Simulation summary

At the HISS + transition-state theory with a kT/h prefactor level, an O vacancy near the interface of amorphous HfO2 on amorphous SiO2 (5.6 Å into the amorphous HfO2 from interface 2, total charge +1, reaction: H in the O vacancy → the vacancy + H on a nearby anion) (remark: one path at one site in one model; the products have a lower arrangement; not checked against measurements) shows a log10(k$_{reverse}$ [s⁻¹]) at 125 °C, incl. ZPE of 6.1 and a log10(k$_{reverse}$ [s⁻¹]) at 400 °C, incl. ZPE of 9.1. At the PBEsol on r2SCAN geometries level, an extra Pd atom in amorphous Hf41Si11N48 (relaxed from the largest voids, mean over sites) (remark: not checked against measurements; a learned potential made the glass) shows a heat of solution relative to bulk Pd of -0.61 eV. At the r2SCAN molecular dynamics level, the recoil ejection of Cl from the surface of Mo(110), with half a layer of O in threefold hollows (2×1), then modified (added Cl: 3.6 per nm²) (kick along the outward normal to the Cl atom, which has 3 Cl-Mo bonds to the surface and is outermost, 1.12 nm² cell at 0 K, one trajectory after a recoil of 4.289 eV) shows a potential energy gained by the system at time 10.69 fs of 0.67 eV, a potential energy gained by the system at time 23.83 fs of 1.76 eV, a potential energy gained by the system at time 40.06 fs of 2.66 eV, a potential energy gained by the system at time 58.06 fs of 3.20 eV and a potential energy gained by the system at time 82.06 fs of 3.47 eV. At the harmonic transition-state theory on rev-vdW-DF2 level, the elementary step (CH3)2NNH2* ⟶ CH3N(CH2)NH2* + H* on a Rh(111) surface precovered with hexafluoroacetylacetonate at 1.3 nm⁻² (1.57 nm² cell, hfac: hexafluoroacetylacetonate) (remark: this method missed its lab check on clean surfaces' barriers; may be too fast, as any rise to the separated fragments isn't counted) shows a log10 of the rate constant of the forward reaction in s⁻¹ at 200 °C of 6.8, a log10 of the rate constant of the forward reaction in s⁻¹ at 300 °C of 7.8 and a log10 of the rate constant of the forward reaction in s⁻¹ at 400 °C of 8.5. According to DFT (r2SCAN), a suspended (001)-oriented film, 2.95 nm in thickness, of tetragonal As1 Nb1 (I4$_{1}$md) (Nb-terminated upper face, dissimilar lower face, 20 atomic layers) (remark: magnetic here, unlike the bulk, perhaps spuriously) has a DOS at E$_{F}$ of 0.193 states/(eV atom). At the r2SCAN+rVV10 level, the band of the bend of OH bonded to Al and Zn (the lower in wavenumber of 2 such; one mode per cell) at the reacting site after the step O-AlCl2* + H2O → O-AlCl(OH)* + HCl (earlier: AlCl3 monomer binds at O-H and loses Cl as HCl) on amorphous InGaZnO4 with 6.9 OH per nm² (1.2 nm² cell) (remark: one small patch, and a learned potential made the glass; noisy force constants; the product may have lower forms) shows a share of the assigned vibration in the band of 64 %. At the r2SCAN+rVV10 level, a Cl atom (bonded to O of the surface) of reacted Cl2 (split into Cl (on Hf) and Cl (on O)) on clean (001) face of HfO$_{2}$ in the monoclinic phase (areal coverage of 0.95 per square nanometer) (remark: the surface is metastable, as it has a lower form; other products may be lower) shows a distance from adsorbate Cl to the bonded surface O atom of 1.70 angstrom and a height relative to the topmost heavy atom of the surface before adsorption of 1.3 angstrom. At the DFT (PBEsol) level, zincblende Zn$_{0.67}$Mg$_{0.33}$O with 8.33% of the anion sites occupied by S (stress-free, Zn$_{32}$Mg$_{16}$O$_{44}$S$_{4}$ SQS supercell, one configuration) (remark: not checked against measurements) shows a total energy relative to the wurtzite structure of 22.8 meV per formula unit. At the RPBE//r2SCAN+rVV10 level, the etch step (*NH)SiF3 + HF(g) → *NH2 + SiF4(g) (HF breaking the last Si-N back bond) on hydroxylated α-cristobalite SiO$_{2}$(101) (4.9 OH/nm², single silanols) (cell area 1.63 nm²) (remark: not checked against measurements; the reference surface relaxed to a lower form) shows a reactant adsorption energy (negative if bound) of -0.23 eV, an E(separated products) − E(separated reactants) of -0.71 eV, a ΔE$_{rxn}$ (separated reactants → separated products, best site found) of -0.76 eV, an E(adsorbed products) − E(separated reactants) of -0.44 eV and an energy required to desorb the volatile reaction product of -0.27 eV. According to optB88-vdW//rev-vdW-DF2, the reaction SiBr(CH3)2* → Si(CH3)2* + Br* on W(110) (remark: not checked against measurements) has a reaction energy at infinite separation of the adsorbed species of -2.88 eV. At the ωB97X-D3(BJ) level, the gas-phase oxidative addition Pt(CH3)2(CO)2 + CH3OH → PtH(CH3O)(CH3)2(CO)2 (remark: the path may end in a higher isomer of the product) shows a ΔS$_{rxn}$ at 298 K and 1 bar of -171.6 J/(mol K) and a zero-point energy correction to the reaction enthalpy of 0.9 kJ mol⁻¹. At the hybrid DFT (HSE06) level, oxygen vacancy with incorporated hydrogen near the interface between amorphous Hf$_{0.5}$Zr$_{0.5}$O$_{2}$ and the amorphous SiO$_{2}$ beneath it (in the amorphous Hf$_{0.5}$Zr$_{0.5}$O$_{2}$, 1.2 Å away from interface 1) (remark: one site in one model; a metastable level; the passivant doesn't stay bonded at the defect; this method missed its lab check) shows an E$_{t}$ − E$_{v}$ (+2/+1), a-Hf$_{0.5}$Zr$_{0.5}$O$_{2}$ of 1.68 eV. According to DD-r2SCAN, a Si-for-Al substitution paired with a N-for-O substitution (Si$_\text{Al}$–N$_\text{O}$) in theta-Al$_{2}$O$_{3}$ (most stable geometry for each charge state) (remark: not checked against measurements) has a relaxation volume in charge state 0 of -0.4 Å³, a strain derivative of the formation energy in charge state 0 under tensile biaxial strain in the (001) plane of -17 meV/% and a strain derivative of the defect formation energy under uniaxial tension along [100], charge state 0 of -31 meV/%. According to rev-vdW-DF2, CH$_{2}$CHCH$_{2}$ adsorbed on Si-terminated MnP-structured RhSi(011) (b < a < c) precovered with 15.2 Si nm⁻² (supercell area of 1.58 nm²) has a minimum adsorbate–surface C–Si distance of 1.91 angstrom, a longest C-H bond length in the adsorbate of 1.11 angstrom and a length of the C–C bond in the adsorbed state of 1.55 angstrom. According to hybrid DFT (HSE06), an O atom (bonded to 2 Si at 1.72 to 1.73 Å and 1 In at 2.19 Å; 4.6 Å from the defect's centre; 0.3 Å into the amorphous SiO2 from the interface) at an O vacancy (charge +2; 2.9 Å into the amorphous SiO2 from the interface) in a stack of simulation model 2 of a non-crystalline SiO$_{2}$ layer over non-crystalline InGaZnO$_{4}$ (remark: one small model of the interface; includes a wider rearrangement of the stack; atoms move off their sites) has an O IAO charge (ground state) of -0.85 e. At the DFT (r2SCAN) level, vacancy-assisted K migration in cubic Al1 Ir1 (Pm-3m) (substitutional on the Ir site, paired with V_Ir) (remark: not checked against measurements; the ideal crystal is unstable in this method) shows an E$_{b}$(solute–vacancy), with E$_{b}$ > 0 for attraction of 0.07 eV. According to ωB97X-D3(BJ), the gas-phase oxidative addition of SiH$_{4}$ to Mo(CH$_{2}$CHCHCH$_{2}$)$_{2}$ to form MoH(CH$_{2}$CHCHCH$_{2}$)$_{2}$(SiH$_{3}$) (remark: the bond is only partly broken in the product) has a ΔS$_{rxn}$ at 298 K and 1 bar of -174.5 J/(mol K) and a zero-point energy correction to the reaction enthalpy of 16.3 kJ mol⁻¹. At the RPBE level, Ta substituting for Cu at the Σ5 (310)[001] symmetric tilt grain boundary in fcc Cu (one Ta atom per 0.20 nm² of boundary, pulled along its normal at 0 K with the lateral lattice held, 40-site bicrystal 3.6 Å across at its narrowest with boundaries 12 Å apart) (remark: not checked against measurements; usually a few % past an instability) shows a theoretical strength σ$_{th}$ (maximum normal stress in tension) of 16.9 GPa. At the r2SCAN+rVV10 level, the band of the bend of NH bonded to three Al (the highest in wavenumber of 4 such; one mode per cell) at the reacting site before the step N-H* + N-Hf(NH2)3* → (N)2Hf(NH2)2* + NH3 (earlier: HfCl4 binds at N-H and loses Cl as HCl, then NH3 replaces the grafted group's Cl with NH2, releasing HCl (three times)) on saturated AlN(10-10) with one Al–NH$_{2}$ bond per topmost Al and one N–H bond per topmost N (0.9 nm² surface cell) (remark: not checked against measurements) shows an out-of-plane IR intensity per cell of 0.0 km/mol. At the HSE06 on r2SCAN+rVV10 geometries level, Ca-Ti codoped zincblende Al$_{0.75}$Sc$_{0.25}$N with 8.33% and 8.33% of the cations replaced, respectively (stress-free, Al$_{28}$Sc$_{12}$Ti$_{4}$Ca$_{4}$N$_{48}$ SQS supercell, one configuration) (remark: this method missed its lab check) shows a calculated energy gap (counting any defect levels) of 2.91 eV. At the transition-state theory on r2SCAN+rVV10 level, the etch step (*N)2(*NH)SiH + HF(g) + H2O(g) → (*N)(*NH)SiHF + *NH + H2O(g) (HF breaking the Si-N back bond (to *N), with H2O as the proton's relay) on β-Si$_{3}$N$_{4}$(0001) with 6.0 × 10¹⁴ Si-H and 6.0 × 10¹⁴ NH cm⁻² (cell area 1.50 nm²) (remark: this method missed its lab check on barriers) shows a log10(k/s⁻¹) for barrier crossing from the adsorbed state at 25 °C of -3.9, a log10(k/s⁻¹) for barrier crossing from the adsorbed state at 250 °C of 3.1 and a log10(k/s⁻¹) for barrier crossing from the adsorbed state at 600 °C of 6.9. According to r2SCAN+rVV10, zinc blende BeO with Mg on 16.7% of the cation sites (stress-free, one quasi-random Be40Mg8O48 cell) has an average AIM (Bader) charge of Be of 1.76 e, an average AIM (Bader) charge of Mg of 1.72 e and an average AIM (Bader) charge of O of -1.75 e. According to harmonic transition-state theory on optB88-vdW//rev-vdW-DF2, the reaction CH2NH2* → CHNH2* + H* on Al/Cu-terminated η2-CuAl(001) (axes b < c < a) (remark: the same calculation in rev-vdW-DF2 missed its lab check on barriers; a much lower path may exist) has a log10 of the rate constant of the forward reaction in s⁻¹ at 200 °C of -2.6, a log10 of the rate constant of the forward reaction in s⁻¹ at 300 °C of 0.3, a log10 of the rate constant of the forward reaction in s⁻¹ at 400 °C of 2.4 and a log10 of the reverse reaction rate per site in s⁻¹ at unit coverages and 300 °C of 5.7. At the RPBE//r2SCAN+rVV10 level, the etch step (*NH)2(*O)SiF + HF(g) + NH3(g) → (*NH)(*O)SiF2 + *NH2 + NH3(g) (HF breaking the Si-N back bond, with NH3 as the proton's relay) on amorphous Si$_{2}$N$_{2}$O surface with 1.7 NH$_{2}$/nm², 3.4 OH/nm² and 3.4 NH/nm² (before its 1.71 Å bond breaks, the reacting Si has bonded neighbors F at 1.59 Å, O at 1.64 Å and N at 1.69 and 1.71 Å, simulation cell area 1.18 nm²) (remark: not checked against measurements; a proton is already shared or passed in the adsorbed state; one patch of a glass that a learned potential made; one site of one small amorphous model; the surface is metastable, as it has a lower form) shows a pre-reaction coadsorption energy of the two molecules (negative values indicate binding) of -0.84 eV. At the RPBE on r2SCAN geometries level, a Zn-for-N substitution (Zn$_\text{N}$) in trigonal N1 Ta2 (P-31m) (lowest-energy inequivalent site) (remark: not checked against measurements) shows a defect formation energy of dissolved Zn, chemical potentials set by bulk Zn and N$_{2}$ of 6.12 eV. According to LAK on r2SCAN+rVV10 geometries, 2H-WS$_{2}$ (P63/mmc) with a substitutional Ru_W density of 7.7×10²⁰ cm⁻³ (4.17% of the W sublattice) (layered bulk, q = 0 dopants in a periodic supercell, cell fixed at the host r2SCAN+rVV10 lattice, dopant site mm2, spin-orbit coupling not included) (remark: not checked against measurements; another form is close in energy, and other methods may prefer it; the valence band edge is ill-defined) has a calculated mean energy of the Ru d level in the gap (above the valence band edge) of 1.14 eV, a calculated bottom of the Ru d level in the gap (above the valence band edge) of 0.920 eV, a calculated top of the Ru d level in the gap (above the valence band edge) of 1.28 eV, a filling of the Ru d level in the gap of 0.0 % and a share on Ru of the Ru d level in the gap of 36 %. According to r2SCAN+rVV10, antipolar orthorhombic (Pbca) HfO2 with Y on 6.25% of the cation sites and H on 3.12% of the anion sites (stress-free, one quasi-random Hf30Y2O62H2 cell) has a unit-cell volume per cation site of 33.16 Å³. At the ωB97M-V/C-PCM//B3LYP-D4 level, Si cluster model Si(SiH$_{3}$)$_{3}$-H undergoing Si-H oxidation by H$_{2}$O$_{2}$ in water (4 additional explicit water molecules, 1 M etchant, stepwise oxidation) (remark: this method missed its lab check; the change with temperature is unreliable) shows a base-10 logarithm of the per-bond Eyring rate in s⁻¹ at 80 °C and an etchant concentration of 1 mol L⁻¹ of -10.5. At the r2SCAN+rVV10 level, the band of the S-H stretch of weakly hydrogen-bonded SH bonded to Ge (2 modes per cell) at the reacting site before the step S-H* + MoO2Cl2 → S-MoO2Cl* + HCl on Ge(100)-(2×1) with 0.5 ML SH and 0.5 ML H (one of each on every dimer, SH all on one side of the row) (1.3 nm² surface cell) shows a harmonic wave number of the lowest-energy mode in the band of 2595 cm^-1 and a maximum harmonic wavenumber among the band's modes of 2620 cm^-1. At the HSE06 on r2SCAN geometries level, a Ga atom (bonded to 4 O; 3.29 Å from the defect) at an O vacancy (charge 0; the missing O was bonded to 2 In and 2 Ga; nearest metals In at 1.8 Å, Ga at 2.1 Å, Ga at 2.1 Å, In at 2.6 Å and Ga at 3.3 Å) in a-In-Ga-O (cation ratio In:Ga = 1:2) (remark: such values missed their lab check; a learned potential made the glass) shows a C_Q(⁷¹Ga) of 13.6 MHz. At the r2SCAN+rVV10 level, a single Zn adatom at a B step (with a triangular microfacet) of Zn(0001) (remark: this method missed its lab check on metal adatoms) shows an adatom binding energy at the foot of the step, relative to the free atom (negative if bound) of -1.311 eV. According to r2SCAN+rVV10, fluorine substituting for selenium in a free-standing black-phosphorus-like puckered GeSe monolayer (remark: the same atoms are lower as another defect; an unsure charge correction; such values missed their lab check) has a (−/2−) CTL above the VBM of 1.97 eV, a (−/2−) CTL below the CBM of -0.36 eV and an ε(-1/-2) − E$_{vac}$ of -3.02 eV.